Simulation summary

At the r²SCAN level, nitrogen-site carbon in molybdenum mononitride (MoN) (space group P6$_{3}$/mmc, No. 194) (1 in 16) shows a substitution energy of 0.4 eV.
According to revPBE, CdS$_{2}$Zn(11$\bar{2}$0) (space group P3m1, No. 156) (5.9 Å film) has an ionization potential of 6.1 eV.
At the GGA-PBEsol level, a neutral vacancy on the niobium sublattice (site 2 of 4) in C$_{6}$Nb$_{5}$Ta (space group P$\bar{6}$, No. 174) (36-atom cell) shows a mean outward shift of the defect site's first shell of neighbours of 0.418 Å and a largest shift of a host atom of 1.017 Å.
According to SevenNet-l3i5+D3(BJ) (machine-learned potential), As$_{5}$GaIn$_{5}$Sb (space group Cm, No. 8) has a volume of 29 Å³ per atom.